{"formula": "tetragonal GeSi3", "sg": "I-42d", "case": "(110) slab, 3.9 Å film with H-terminated surfaces", "xc": "HSE06", "electron affinity [eV]": 2.62}
{"formula": "monoclinic Mo2SSeTe2", "sg": "Cm", "case": "two-dimensional structure, 1 ML", "xc": "rVV10", "remark": "doubtful", "electron affinity [eV]": 4.07}